Computed values

amorphous HfO2 with 6.7 OH per nm², reaction OH* + tBuCOOH → O2CtBu* + H2O (tBuCOOH = pivalic acid), 1.19 nm² cell | r²SCAN+rVV10 (remark: not checked against measurements; one patch of a glass that a learned potential made; other bonds change too) | final-state energy with products adsorbed, relative to reactants at infinite separation: -1.78 eV | reaction energy between isolated reactants and isolated products: -0.52 eV | desorption energy of the gaseous by-product: 1.26 eV
H-passivated Si(001)-(2×1) with −1.5% biaxial in-plane strain, reaction H(g) + H* → H2(g) (abstraction by a radical) at a surface Si atom, A = 2.29 nm² per surface cell | r²SCAN+rVV10 (remark: not checked against measurements) | energy of the separated products relative to the separated reactants: -1.15 eV | reaction energy ΔE, separated reactants → adsorbed products (before desorption): -1.18 eV | desorption energy of the gaseous product: 0.02 eV
M-phase (P21/c) Hf0.5Zr0.5O2 (-101) film with 8 layers of metal ions and vacuum on both sides, Hf planes alternating with Zr planes, HF coverage: 1 per 35 Å² cell on each face | one-shot HSE06 on r²SCAN+rVV10 orbitals and geometries (remark: not checked against measurements) | surface energy (mean of both faces, relative to the crystal and free HF at 0 K): 0.3 J/m2 | energy with respect to the bulk monoclinic (P21/c) phase and isolated HF at 0 K: 82.2 meV per cation | [E(slab + n HF) − E(bare slab) − n E(HF)]/n: -2.435 eV
extra Sb atom in FSG dielectric (SiOF) (7% F), lowest-energy site per supercell, averaged over supercells | r²SCAN+rVV10 on r²SCAN geometries (remark: not checked against measurements; the glass is a bond-switching model) | (3+/2+) charge transition level above the VBM: 0.32 eV | (2+/+) charge transition level above the VBM: 1.36 eV | (+/0) charge transition level above the VBM: 2.82 eV | (0/-) charge transition level above the VBM: 5.46 eV
the reaction WO(C2H4)Cl3* → WOCl3* + C2H4* on W(110) | r²SCAN+rVV10//rev-vdW-DF2 (remark: the same calculation in rev-vdW-DF2 missed its lab check; a bond is so stretched that an adsorbate may be little more than its pieces; the barrier may be far too high, as the path may not begin at the reactant's lowest pose; only an estimate, as no saddle converged) | activation energy (Ea) relative to the adsorbed reactant state: 1.54 eV
TiO2(001) (anatase, hydroxylated, terminal OH at 4.7 nm⁻²), surface Ti atom (bonded to 5 O, and to O of the adsorbate; 1.6 Å below the adsorbate-free surface's top heavy atom) beside intact adsorbed iPrOH, adsorption density 0.78 nm⁻² | r²SCAN ΔSCF on r²SCAN+rVV10 geometries (remark: the real surface's full reconstruction is left out; less sure for a transition metal in a compound) | EB(Ti 2p3/2) − EB(substrate Ti 2p3/2): 0.01 eV | initial-state Ti 2p3/2 chemical shift referenced to the substrate signal: -0.16 eV | screening component of the substrate-referenced titanium 2p3/2 binding-energy shift: 0.17 eV
amorphous SiO2 with 4.1 OH per nm², reaction O-[C2H6ClSi]* + MoO2Cl2 → O-MoOCl2(O[C2H6ClSi])* at a full inhibitor layer of dichlorodimethylsilane (bound by SiMe2Cl2 + H* → SiC2H6Cl* + HCl; 2.8 per nm²), less one molecule per cell,, 1.45 nm² cell, gas at 10 Pa | transition-state theory on rev-vdW-DF2//r²SCAN+rVV10 (remark: not checked against measurements; an unconfirmed saddle; one patch of a glass that a learned potential made; the slab has a lower form; with estimated vibrations) | log10(k/s⁻¹) from the adsorbed state at 400 °C: -1.2
polar Pca2₁ phase of Hf0.5Zr0.5O2 with 6.25 cat.% Ta and N on 3.12% of anion sites, stress-free, single Hf15Zr15Ta2O62N2 special quasirandom structure, collective polarization reversal through the Pbcm intermediate with oxygen crossing the cation planes | HSE06 on r²SCAN+rVV10 geometries (remark: not checked against measurements) | polarisation switching barrier: 178.1 meV per formula unit
amorphous indium gallium zinc oxide with an atomic ratio of In:Ga:Zn = 3:2:1, In atom (bonded to 5 O; to 6 O without the defect; 3.00 Å from the defect) at interstitial H (charge -1; as a hydroxyl; nearest metals Ga at 2.4 Å, Zn at 2.6 Å, In at 2.7 Å, Ga at 2.8 Å and In at 2.9 Å) | LAK on r²SCAN geometries (remark: such values missed their lab check, which had only other elements; a learned potential made the glass; it may ionize in a larger cell; metals trap two of the electrons, and in HSE06 such forms are almost never as stable as charge +1) | ¹¹⁵In quadrupole coupling C_Q (eQV_zz/h): -170 MHz
gaseous CoCl2, name: cobalt dichloride | PBE0-D3(BJ)//ωB97X-D3(BJ) (remark: not checked against measurements) | vertical ionisation energy (VIE): 10.46 eV | adiabatic IP: 10.39 eV | vertical electron affinity (VEA): 2.38 eV | adiabatic electron affinity (AEA): 2.42 eV | VDE of the anion: 2.62 eV
acac_ad + H2O_ad → Hacac_ad + OH_ad on the (321) surface of Mo, Hacac: acetylacetone (enol), acac: acetylacetonate | r²SCAN+rVV10//rev-vdW-DF2 (remark: the same calculation in rev-vdW-DF2 missed its lab check) | activation barrier from reactants adsorbed at infinite separation: 0.40 eV
scission of surface-bound Co(CO)(NO) into surface-bound Co(CO) and NO on the Co/Si termination of CoSi2(110) | r²SCAN+rVV10//rev-vdW-DF2 (remark: the same calculation in rev-vdW-DF2 missed its lab check) | activation energy (Ea) relative to the adsorbed reactant state: 0.18 eV